Relaxed structures from a DFT study of Ge at the Σ5 (001) twist grain boundary in fcc Rh

They can include metastable forms and reference structures, such as a clean host or a free molecule. Learned potentials proposed many of the starting structures, and made any amorphous part.

A periodic cell (GeRh149), relaxed in r2SCAN with the first 20 atoms held:
150
Lattice="6.0093 6.0093 0 -6.0093 6.0093 0 -1.7949 2.9904 29.013" pbc="T T T"
Rh 1.199 3.612 0.053
Rh 1.199 9.621 0.053
Rh -1.803 6.61 1.849
Rh 4.206 6.611 1.849
Rh 0.623 1.818 2.097
Rh -0.586 4.186 2.097
Rh -4.228 5.393 2.096
Rh 1.781 5.392 2.096
Rh 0.623 7.827 2.097
Rh -3.02 9.035 2.098
Rh 2.989 9.035 2.098
Rh -0.586 10.195 2.097
Rh -1.814 4.178 28.816
Rh -4.18 5.386 28.814
Rh -3.021 7.82 28.818
Rh 2.988 7.82 28.818
Rh -5.389 9.029 28.817
Rh 0.62 9.029 28.817
Rh -1.814 10.187 28.816
Rh -4.18 11.394 28.814
Rh -1.208 2.397 3.915
Rh -2.403 4.827 3.916
Rh 3.607 4.827 3.917
Rh -0.016 6.017 3.917
Rh -3.598 7.212 3.916
Rh 2.411 7.211 3.916
Rh -1.208 8.406 3.915
Rh -0.015 12.026 3.917
Rh 1.201 3.612 3.955
Rh 1.2 9.62 3.955
Rh 0.595 1.805 5.829
Rh -0.614 4.219 5.828
Rh -4.21 5.425 5.833
Rh 1.8 5.427 5.834
Rh -1.809 6.62 5.829
Rh 4.202 6.621 5.828
Rh 0.593 7.815 5.83
Rh -3.003 9.024 5.829
Rh 3.006 9.022 5.827
Rh -0.613 10.229 5.829
Rh -1.204 2.42 7.726
Rh 1.188 3.622 7.733
Rh -2.418 4.816 7.729
Rh -0.008 6.024 7.73
Rh -3.608 7.232 7.731
Rh 2.403 7.233 7.731
Rh -1.207 8.429 7.73
Rh 1.189 9.629 7.734
Rh -2.418 10.831 7.731
Rh -0.006 12.036 7.731
Rh -0.61 4.232 9.637
Rh -4.217 5.429 9.633
Rh 1.787 5.431 9.635
Rh -1.815 6.618 9.625
Rh 4.194 6.627 9.628
Rh -5.415 7.833 9.633
Rh 0.599 7.831 9.629
Rh -3.026 9.039 9.63
Rh 2.99 9.036 9.636
Rh -0.609 10.25 9.629
Rh -1.213 2.437 11.522
Rh -2.427 4.833 11.547
Rh -3.628 7.227 11.529
Rh 2.389 7.218 11.543
Rh -1.213 8.442 11.489
Rh 1.194 9.65 11.543
Rh -2.427 10.848 11.537
Rh 0.001 12.043 11.545
Rh 1.178 3.652 11.563
Rh -0.003 6.026 11.552
Rh -1.806 6.683 13.332
Rh -2.994 9.022 13.332
Rh 4.218 6.657 13.356
Rh -5.423 7.859 13.372
Rh 0.566 7.861 13.359
Rh 2.999 9.005 13.358
Rh -0.64 10.225 13.364
Rh -0.66 4.248 13.472
Rh -4.213 5.42 13.588
Rh 1.795 5.422 13.616
Rh -1.183 2.359 15.42
Rh -1.175 8.368 15.41
Rh -2.386 5.909 15.603
Rh -4.769 7.154 15.645
Rh 1.256 7.174 15.635
Rh -3.608 9.597 15.641
Rh -2.396 11.949 15.642
Ge 0.088 4.814 15.688
Rh 2.398 9.594 15.665
Rh 0.04 10.799 15.663
Rh -2.97 7.773 17.449
Rh -1.777 4.153 17.473
Rh -4.178 5.381 17.506
Rh 1.828 5.372 17.52
Rh -0.586 6.585 17.465
Rh 3.037 7.776 17.473
Rh -5.409 8.971 17.465
Rh 0.607 8.967 17.473
Rh -1.786 10.159 17.467
Rh -0.587 12.599 17.471
Rh -1.181 2.369 19.386
Rh 0.007 4.771 19.384
Rh -2.376 5.978 19.38
Rh -4.784 7.173 19.392
Rh 1.213 7.182 19.383
Rh -1.191 8.386 19.386
Rh -3.589 9.571 19.379
Rh 2.415 9.57 19.384
Rh 0.006 10.783 19.383
Rh -2.371 11.994 19.388
Rh -1.795 4.178 21.279
Rh -4.194 5.385 21.28
Rh 1.818 5.378 21.28
Rh -0.581 6.583 21.284
Rh -2.989 7.777 21.285
Rh 3.018 7.778 21.283
Rh -5.394 8.989 21.279
Rh 0.619 8.993 21.279
Rh -1.791 10.182 21.278
Rh -0.585 12.59 21.286
Rh 0.018 4.784 23.184
Rh -2.39 5.981 23.185
Rh -4.797 7.195 23.186
Rh 1.214 7.194 23.184
Rh -7.207 8.39 23.18
Rh -1.194 8.389 23.181
Rh -3.592 9.59 23.182
Rh 2.415 9.594 23.181
Rh 0.017 10.793 23.186
Rh -2.391 11.988 23.185
Rh -1.785 4.191 25.082
Rh -4.2 5.399 25.084
Rh -0.591 6.593 25.081
Rh -2.993 7.787 25.085
Rh 3.016 7.787 25.084
Rh -5.408 8.993 25.083
Rh 0.603 8.993 25.084
Rh -1.784 10.198 25.084
Rh -4.198 11.406 25.082
Rh -0.593 12.601 25.082
Rh 0.004 4.808 26.997
Rh -2.384 6.001 26.997
Rh -4.814 7.195 26.996
Rh 1.196 7.194 26.998
Rh -7.201 8.387 26.999
Rh -1.191 8.386 26.999
Rh -3.599 9.602 26.959
Rh 2.411 9.602 26.959
Rh 0.004 10.818 26.999
Rh -2.385 12.01 26.997

A periodic cell (GeRh149), relaxed in r2SCAN with the first 20 atoms held:
150
Lattice="6.0093 6.0093 0 -6.0093 6.0093 0 -1.7949 2.9904 29.013" pbc="T T T"
Rh 1.199 3.612 0.053
Rh 1.199 9.621 0.053
Rh -1.803 6.61 1.849
Rh 4.206 6.611 1.849
Rh 0.623 1.818 2.097
Rh -0.586 4.186 2.097
Rh -4.228 5.393 2.096
Rh 1.781 5.392 2.096
Rh 0.623 7.827 2.097
Rh -3.02 9.035 2.098
Rh 2.989 9.035 2.098
Rh -0.586 10.195 2.097
Rh -1.814 4.178 28.816
Rh -4.18 5.386 28.814
Rh -3.021 7.82 28.818
Rh 2.988 7.82 28.818
Rh -5.389 9.029 28.817
Rh 0.62 9.029 28.817
Rh -1.814 10.187 28.816
Rh -4.18 11.394 28.814
Rh -1.211 2.389 3.914
Rh -2.405 4.818 3.917
Rh 3.603 4.819 3.917
Rh -0.018 6.01 3.915
Rh -3.6 7.204 3.917
Rh 2.409 7.205 3.917
Rh -1.211 8.399 3.914
Rh -0.018 12.019 3.916
Rh 1.198 3.604 3.955
Rh 1.198 9.614 3.954
Rh 0.589 1.79 5.829
Rh -0.618 4.203 5.829
Rh -4.213 5.412 5.833
Rh 1.794 5.412 5.834
Rh -1.813 6.604 5.828
Rh 4.195 6.606 5.83
Rh 0.588 7.801 5.827
Rh -3.008 9.007 5.828
Rh 3.001 9.008 5.829
Rh -0.619 10.214 5.828
Rh -1.212 2.394 7.73
Rh 1.181 3.6 7.733
Rh -2.423 4.797 7.73
Rh -0.016 6.004 7.73
Rh -3.613 7.211 7.73
Rh 2.391 7.212 7.733
Rh -1.212 8.407 7.725
Rh 1.179 9.612 7.734
Rh -2.426 10.805 7.73
Rh -0.015 12.012 7.73
Rh -0.62 4.207 9.629
Rh -4.226 5.403 9.632
Rh 1.782 5.396 9.635
Rh -1.824 6.598 9.63
Rh 4.183 6.592 9.625
Rh -5.416 7.804 9.63
Rh 0.585 7.802 9.632
Rh -3.03 9.009 9.637
Rh 2.972 9.01 9.629
Rh -0.623 10.212 9.634
Rh -1.232 2.396 11.49
Rh -2.437 4.804 11.54
Rh -0.008 6 11.544
Rh -3.63 7.188 11.548
Rh 2.374 7.189 11.536
Rh -1.236 8.406 11.521
Rh 1.179 9.619 11.547
Rh -0.017 12.001 11.529
Rh 1.187 3.605 11.554
Rh -2.448 10.797 11.56
Rh 4.196 6.624 13.334
Rh -5.481 7.813 13.336
Rh -0.649 4.176 13.357
Rh -1.794 6.608 13.358
Rh 0.555 7.83 13.358
Rh 2.997 8.978 13.362
Rh -0.648 10.205 13.371
Rh -3.045 8.96 13.47
Rh -4.218 5.403 13.589
Rh 1.789 5.404 13.615
Rh -1.162 2.417 15.409
Rh -1.161 8.418 15.421
Rh 0.036 4.845 15.636
Rh -4.715 7.211 15.605
Rh 1.265 7.203 15.642
Rh 0.054 10.84 15.647
Rh -2.39 11.998 15.639
Rh -2.387 5.987 15.661
Rh 2.417 9.637 15.664
Ge -3.615 9.685 15.69
Rh -1.761 4.196 17.47
Rh -4.182 5.42 17.507
Rh 1.835 5.418 17.521
Rh -0.569 6.627 17.471
Rh -2.955 7.823 17.473
Rh 3.056 7.814 17.469
Rh -5.385 9.013 17.465
Rh 0.618 9.011 17.471
Rh -1.765 10.199 17.465
Rh -0.565 12.637 17.452
Rh -1.179 2.397 19.385
Rh 0.022 4.803 19.381
Rh -2.362 6.005 19.385
Rh -4.779 7.222 19.382
Rh 1.223 7.228 19.389
Rh -1.17 8.417 19.385
Rh -3.572 9.607 19.384
Rh 2.434 9.607 19.383
Rh 0.033 10.826 19.391
Rh -2.364 12.021 19.38
Rh -1.785 4.21 21.279
Rh -4.187 5.408 21.281
Rh 1.83 5.409 21.28
Rh -0.571 6.608 21.287
Rh -2.98 7.804 21.279
Rh 3.035 7.808 21.279
Rh -5.385 9.018 21.279
Rh 0.626 9.015 21.282
Rh -1.781 10.216 21.279
Rh -0.57 12.621 21.289
Rh 0.025 4.807 23.183
Rh -2.386 6.002 23.183
Rh -4.789 7.216 23.186
Rh 1.223 7.215 23.184
Rh -7.196 8.414 23.181
Rh -1.188 8.41 23.179
Rh -3.586 9.613 23.181
Rh 2.423 9.612 23.184
Rh 0.024 10.814 23.187
Rh -2.382 12.012 23.185
Rh -1.78 4.206 25.084
Rh -4.194 5.413 25.085
Rh -0.587 6.607 25.084
Rh -2.989 7.801 25.081
Rh 3.022 7.802 25.083
Rh -5.402 9.009 25.082
Rh 0.608 9.007 25.084
Rh -1.779 10.212 25.083
Rh -4.193 11.423 25.082
Rh -0.587 12.617 25.084
Rh 0.006 4.816 26.999
Rh -2.382 6.008 26.996
Rh -4.811 7.202 26.997
Rh 1.2 7.202 26.996
Rh -7.198 8.395 26.998
Rh -1.189 8.394 26.999
Rh -3.596 9.61 26.959
Rh 2.413 9.609 26.96
Rh 0.006 10.824 26.998
Rh -2.381 12.017 26.998

A periodic cell (GeRh149), relaxed in r2SCAN with the first 20 atoms held:
150
Lattice="6.0093 6.0093 0 -6.0093 6.0093 0 -1.7949 2.9904 29.013" pbc="T T T"
Rh 1.199 3.612 0.053
Rh 1.199 9.621 0.053
Rh -1.803 6.61 1.849
Rh 4.206 6.611 1.849
Rh 0.623 1.818 2.097
Rh -0.586 4.186 2.097
Rh -4.228 5.393 2.096
Rh 1.781 5.392 2.096
Rh 0.623 7.827 2.097
Rh -3.02 9.035 2.098
Rh 2.989 9.035 2.098
Rh -0.586 10.195 2.097
Rh -1.814 4.178 28.816
Rh -4.18 5.386 28.814
Rh -3.021 7.82 28.818
Rh 2.988 7.82 28.818
Rh -5.389 9.029 28.817
Rh 0.62 9.029 28.817
Rh -1.814 10.187 28.816
Rh -4.18 11.394 28.814
Rh -1.201 2.394 3.915
Rh -2.395 4.824 3.915
Rh 3.614 4.824 3.915
Rh -0.006 6.014 3.918
Rh -3.59 7.208 3.916
Rh 2.42 7.209 3.917
Rh -1.2 8.403 3.914
Rh -0.007 12.024 3.918
Rh 1.208 3.608 3.955
Rh 1.208 9.618 3.954
Rh 0.611 1.8 5.83
Rh -0.597 4.213 5.829
Rh -4.195 5.421 5.834
Rh 1.816 5.42 5.834
Rh -1.792 6.614 5.829
Rh 4.217 6.616 5.83
Rh 0.61 7.809 5.828
Rh -2.986 9.016 5.827
Rh 3.023 9.018 5.829
Rh -0.599 10.224 5.827
Rh -1.18 2.414 7.729
Rh 1.216 3.613 7.735
Rh -2.395 4.81 7.73
Rh 0.015 6.017 7.73
Rh -3.582 7.223 7.731
Rh 2.424 7.225 7.731
Rh -1.179 8.421 7.725
Rh 1.21 9.623 7.733
Rh -2.395 10.818 7.729
Rh 0.013 12.026 7.731
Rh -0.578 4.227 9.63
Rh -4.189 5.419 9.632
Rh 1.823 5.425 9.635
Rh -1.783 6.617 9.629
Rh 4.224 6.612 9.624
Rh -5.376 7.819 9.629
Rh 0.626 7.819 9.637
Rh -2.988 9.027 9.633
Rh 3.012 9.025 9.631
Rh -0.582 10.231 9.636
Rh -1.175 2.414 11.489
Rh 1.232 3.63 11.538
Rh -2.386 4.83 11.528
Rh -3.583 7.209 11.544
Rh -1.17 8.422 11.522
Rh -2.395 10.832 11.544
Rh 0.035 12.028 11.54
Rh 0.046 6.034 11.561
Rh 2.418 7.213 11.551
Rh 1.226 9.64 11.55
Rh -0.592 4.197 13.334
Rh 3.079 9.016 13.333
Rh -1.758 6.625 13.371
Rh 4.252 6.645 13.356
Rh -5.4 7.852 13.364
Rh -2.958 9 13.356
Rh -0.611 10.223 13.358
Rh 0.643 7.87 13.471
Rh -4.194 5.414 13.59
Rh 1.817 5.416 13.618
Rh -1.232 2.373 15.409
Rh -1.236 8.391 15.421
Rh -0.004 4.805 15.642
Rh -2.447 5.966 15.645
Rh -3.66 9.604 15.645
Rh 2.319 9.594 15.608
Rh -2.428 11.959 15.633
Ge 1.218 7.122 15.687
Rh -4.813 7.169 15.661
Rh -0.005 10.818 15.664
Rh -1.83 4.169 17.452
Rh -4.222 5.377 17.508
Rh 1.781 5.379 17.521
Rh -0.628 6.607 17.463
Rh -3.011 7.795 17.471
Rh 2.991 7.792 17.463
Rh -5.449 8.992 17.471
Rh 0.562 8.983 17.476
Rh -1.825 10.179 17.472
Rh -0.634 12.61 17.47
Rh -1.213 2.391 19.385
Rh -0.031 4.788 19.38
Rh -2.429 5.983 19.391
Rh -4.828 7.199 19.385
Rh 1.179 7.199 19.386
Rh -1.221 8.389 19.386
Rh -3.617 9.578 19.387
Rh 2.385 9.584 19.381
Rh -0.033 10.804 19.385
Rh -2.418 12.005 19.381
Rh -1.823 4.188 21.284
Rh -4.217 5.392 21.281
Rh 1.786 5.39 21.281
Rh -0.612 6.592 21.283
Rh -3.021 7.792 21.282
Rh 2.991 7.789 21.279
Rh -5.43 8.999 21.278
Rh 0.585 9.003 21.279
Rh -1.823 10.2 21.283
Rh -0.609 12.598 21.284
Rh -0.006 4.791 23.185
Rh -2.412 5.99 23.186
Rh -4.818 7.202 23.186
Rh 1.191 7.202 23.184
Rh -7.229 8.395 23.181
Rh -1.219 8.398 23.179
Rh -3.618 9.599 23.181
Rh 2.393 9.599 23.183
Rh -0.002 10.802 23.183
Rh -2.413 11.997 23.183
Rh -1.799 4.195 25.086
Rh -4.214 5.404 25.084
Rh -0.608 6.599 25.081
Rh -3.009 7.793 25.082
Rh 3.002 7.791 25.081
Rh -5.422 8.998 25.084
Rh 0.588 8.999 25.083
Rh -1.8 10.204 25.086
Rh -4.215 11.412 25.082
Rh -0.607 12.606 25.082
Rh -0.004 4.811 26.998
Rh -2.392 6.004 26.996
Rh -4.822 7.197 26.999
Rh 1.188 7.197 26.997
Rh -7.208 8.389 26.999
Rh -1.198 8.389 26.999
Rh -3.606 9.604 26.959
Rh 2.403 9.604 26.96
Rh -0.004 10.82 26.997
Rh -2.393 12.013 26.996

A periodic cell (GeRh149), relaxed in r2SCAN with the first 20 atoms held:
150
Lattice="6.0093 6.0093 0 -6.0093 6.0093 0 -1.7949 2.9904 29.013" pbc="T T T"
Rh 1.199 3.612 0.053
Rh 1.199 9.621 0.053
Rh -1.803 6.61 1.849
Rh 4.206 6.611 1.849
Rh 0.623 1.818 2.097
Rh -0.586 4.186 2.097
Rh -4.228 5.393 2.096
Rh 1.781 5.392 2.096
Rh 0.623 7.827 2.097
Rh -3.02 9.035 2.098
Rh 2.989 9.035 2.098
Rh -0.586 10.195 2.097
Rh -1.814 4.178 28.816
Rh -4.18 5.386 28.814
Rh -3.021 7.82 28.818
Rh 2.988 7.82 28.818
Rh -5.389 9.029 28.817
Rh 0.62 9.029 28.817
Rh -1.814 10.187 28.816
Rh -4.18 11.394 28.814
Rh -1.204 2.386 3.914
Rh -2.399 4.816 3.917
Rh 3.611 4.816 3.917
Rh -0.011 6.007 3.917
Rh -3.592 7.202 3.917
Rh 2.416 7.201 3.917
Rh -1.203 8.396 3.914
Rh -0.009 12.017 3.917
Rh 1.205 3.602 3.954
Rh 1.205 9.611 3.954
Rh 0.605 1.786 5.828
Rh -0.604 4.197 5.827
Rh -4.2 5.407 5.834
Rh 1.81 5.406 5.834
Rh -1.798 6.599 5.83
Rh 4.211 6.6 5.829
Rh 0.604 7.794 5.829
Rh -2.992 9.002 5.829
Rh 3.015 9.002 5.828
Rh -0.604 10.208 5.829
Rh -1.188 2.388 7.726
Rh 1.202 3.591 7.733
Rh -2.405 4.786 7.73
Rh 0.006 5.991 7.732
Rh -3.593 7.204 7.731
Rh 2.416 7.202 7.731
Rh -1.185 8.398 7.73
Rh 1.203 9.601 7.734
Rh -2.404 10.798 7.73
Rh 0.005 12.005 7.73
Rh -0.592 4.192 9.633
Rh -4.199 5.392 9.633
Rh 1.816 5.39 9.635
Rh -1.798 6.579 9.624
Rh 4.212 6.586 9.631
Rh -5.396 7.793 9.635
Rh 0.621 7.79 9.63
Rh -3.005 8.997 9.629
Rh 3.009 8.995 9.633
Rh -0.593 10.21 9.63
Rh -1.196 2.372 11.522
Rh 1.214 3.599 11.545
Rh -2.405 4.788 11.545
Rh 0.023 5.982 11.538
Rh -3.6 7.176 11.54
Rh -1.195 8.386 11.49
Rh 1.222 9.601 11.531
Rh 0.022 11.998 11.548
Rh 2.425 7.165 11.56
Rh -2.401 10.804 11.551
Rh 0.589 7.806 13.336
Rh -0.601 10.147 13.333
Rh -0.616 4.163 13.357
Rh -1.768 6.605 13.363
Rh -5.405 7.824 13.361
Rh -2.971 8.968 13.355
Rh 3.019 8.969 13.369
Rh 4.258 6.571 13.469
Rh -4.201 5.398 13.589
Rh 1.809 5.392 13.616
Rh -1.211 2.432 15.421
Rh -1.219 8.44 15.408
Rh 0.005 4.858 15.645
Rh 1.214 7.21 15.638
Rh -3.649 9.636 15.636
Rh 2.377 9.653 15.648
Rh -0.003 10.893 15.607
Rh -2.43 6.007 15.662
Rh -4.791 7.213 15.661
Ge -2.477 11.995 15.688
Rh -1.806 4.208 17.472
Rh -4.223 5.418 17.506
Rh 1.789 5.427 17.52
Rh -0.607 6.648 17.468
Rh -2.998 7.84 17.47
Rh 3.016 7.837 17.465
Rh -5.429 9.03 17.474
Rh 0.578 9.035 17.451
Rh -1.808 10.222 17.465
Rh -0.617 12.654 17.471
Rh -1.209 2.419 19.386
Rh -0.023 4.816 19.388
Rh -2.4 6.026 19.383
Rh -4.807 7.237 19.385
Rh 1.196 7.237 19.381
Rh -1.199 8.422 19.385
Rh -3.605 9.625 19.381
Rh 2.391 9.636 19.391
Rh -0.018 10.832 19.38
Rh -2.4 12.039 19.384
Rh -1.807 4.219 21.281
Rh -4.209 5.416 21.28
Rh 1.799 5.422 21.28
Rh -0.602 6.628 21.283
Rh -3.013 7.816 21.279
Rh 3.001 7.819 21.279
Rh -5.411 9.031 21.282
Rh 0.595 9.031 21.285
Rh -1.811 10.227 21.279
Rh -0.598 12.631 21.283
Rh 0.004 4.816 23.184
Rh -2.405 6.01 23.186
Rh -4.81 7.222 23.184
Rh 1.198 7.225 23.184
Rh -7.217 8.42 23.179
Rh -1.212 8.42 23.181
Rh -3.609 9.621 23.181
Rh 2.403 9.62 23.183
Rh 0.004 10.823 23.185
Rh -2.405 12.02 23.184
Rh -1.793 4.211 25.084
Rh -4.208 5.418 25.084
Rh -0.603 6.613 25.082
Rh -3.004 7.807 25.082
Rh 3.008 7.807 25.081
Rh -5.417 9.015 25.086
Rh 0.593 9.014 25.086
Rh -1.796 10.219 25.082
Rh -4.209 11.429 25.082
Rh -0.601 12.621 25.08
Rh -0.001 4.819 26.998
Rh -2.389 6.011 26.997
Rh -4.819 7.205 26.997
Rh 1.191 7.204 26.998
Rh -7.206 8.397 26.998
Rh -1.197 8.398 26.997
Rh -3.603 9.612 26.96
Rh 2.407 9.612 26.959
Rh -0.001 10.828 26.999
Rh -2.39 12.02 26.996

A periodic cell (GeRh149), relaxed in r2SCAN with the first 20 atoms held:
150
Lattice="6.0093 6.0093 0 -6.0093 6.0093 0 -1.7949 2.9904 29.013" pbc="T T T"
Rh 1.199 3.612 0.053
Rh 1.199 9.621 0.053
Rh -1.803 6.61 1.849
Rh 4.206 6.611 1.849
Rh 0.623 1.818 2.097
Rh -0.586 4.186 2.097
Rh -4.228 5.393 2.096
Rh 1.781 5.392 2.096
Rh 0.623 7.827 2.097
Rh -3.02 9.035 2.098
Rh 2.989 9.035 2.098
Rh -0.586 10.195 2.097
Rh -1.814 4.178 28.816
Rh -4.18 5.386 28.814
Rh -3.021 7.82 28.818
Rh 2.988 7.82 28.818
Rh -5.389 9.029 28.817
Rh 0.62 9.029 28.817
Rh -1.814 10.187 28.816
Rh -4.18 11.394 28.814
Rh -1.212 2.395 3.916
Rh -2.406 4.825 3.916
Rh 3.606 4.823 3.918
Rh -0.018 6.014 3.917
Rh -3.6 7.21 3.917
Rh 2.409 7.208 3.918
Rh -1.21 8.403 3.914
Rh -0.018 12.026 3.918
Rh 1.198 3.609 3.953
Rh 1.198 9.618 3.952
Rh 0.589 1.802 5.831
Rh -0.621 4.214 5.83
Rh -4.215 5.424 5.832
Rh 1.795 5.42 5.835
Rh -1.812 6.615 5.828
Rh 4.197 6.616 5.83
Rh 0.59 7.809 5.827
Rh -3.005 9.017 5.831
Rh 3.001 9.019 5.829
Rh -0.618 10.224 5.828
Rh -1.213 2.413 7.731
Rh 1.181 3.612 7.732
Rh -2.431 4.814 7.732
Rh -0.016 6.013 7.731
Rh -3.612 7.23 7.734
Rh 2.393 7.226 7.733
Rh -1.205 8.42 7.731
Rh 1.181 9.624 7.731
Rh -2.426 10.819 7.732
Rh -0.014 12.026 7.733
Rh -0.614 4.234 9.627
Rh -4.219 5.413 9.63
Rh 1.782 5.424 9.631
Rh -1.823 6.612 9.626
Rh 4.183 6.613 9.625
Rh -5.423 7.816 9.634
Rh 0.576 7.831 9.625
Rh -3.035 9.019 9.63
Rh 2.975 9.026 9.636
Rh -0.62 10.238 9.634
Rh -1.225 2.423 11.493
Rh 1.181 3.632 11.541
Rh -2.443 4.822 11.543
Rh -0.006 6.02 11.541
Rh -3.638 7.211 11.542
Rh 2.377 7.203 11.549
Rh -1.217 8.435 11.507
Rh -2.441 10.839 11.539
Rh 1.176 9.644 11.565
Rh -0.014 12.031 11.55
Ge 4.221 6.692 13.324
Rh -3.01 9.003 13.349
Rh -0.653 4.21 13.369
Rh -1.809 6.644 13.352
Rh 0.559 7.846 13.368
Rh -5.432 7.861 13.379
Rh 3.003 9.009 13.371
Rh -0.685 10.228 13.409
Rh -4.235 5.429 13.603
Rh 1.77 5.422 13.593
Rh -1.183 2.385 15.394
Rh -1.182 8.397 15.422
Rh -2.354 11.95 15.541
Rh -2.386 5.958 15.65
Rh 1.256 7.185 15.64
Rh 0.052 4.81 15.66
Rh -4.752 7.166 15.653
Rh -3.611 9.598 15.654
Rh 2.417 9.614 15.68
Rh 0.08 10.805 15.681
Rh -1.766 4.17 17.476
Rh -4.17 5.387 17.523
Rh 1.843 5.389 17.491
Rh -0.571 6.601 17.468
Rh -2.962 7.794 17.472
Rh 3.058 7.779 17.452
Rh -5.393 8.987 17.469
Rh 0.624 8.981 17.485
Rh -1.772 10.179 17.463
Rh -0.578 12.606 17.46
Rh -1.172 2.377 19.38
Rh 0.022 4.785 19.381
Rh -2.363 5.993 19.386
Rh -4.781 7.198 19.387
Rh 1.23 7.194 19.383
Rh -1.174 8.393 19.384
Rh -3.578 9.589 19.378
Rh 2.435 9.583 19.384
Rh 0.014 10.796 19.384
Rh -2.37 12.001 19.377
Rh -1.781 4.189 21.28
Rh -4.183 5.387 21.281
Rh 1.827 5.39 21.285
Rh -0.57 6.595 21.285
Rh -2.983 7.788 21.28
Rh 3.028 7.788 21.281
Rh -5.386 9.002 21.281
Rh 0.623 9.001 21.281
Rh -1.786 10.198 21.282
Rh -0.573 12.601 21.286
Rh 0.025 4.793 23.186
Rh -2.384 5.988 23.184
Rh -4.79 7.201 23.184
Rh 1.22 7.203 23.185
Rh -7.198 8.398 23.18
Rh -1.191 8.397 23.181
Rh -3.588 9.598 23.183
Rh 2.424 9.598 23.182
Rh 0.024 10.801 23.184
Rh -2.384 11.998 23.186
Rh -1.78 4.195 25.084
Rh -4.195 5.403 25.083
Rh -0.588 6.598 25.081
Rh -2.989 7.792 25.081
Rh 3.022 7.793 25.082
Rh -5.403 8.998 25.084
Rh 0.607 8.999 25.084
Rh -1.78 10.204 25.084
Rh -4.194 11.413 25.084
Rh -0.588 12.607 25.081
Rh 0.005 4.811 26.998
Rh -2.382 6.004 26.997
Rh -4.811 7.197 26.997
Rh 1.198 7.198 26.997
Rh -7.199 8.39 26.999
Rh -1.189 8.39 26.999
Rh -3.596 9.605 26.959
Rh 2.413 9.605 26.96
Rh 0.005 10.82 26.998
Rh -2.382 12.013 26.997
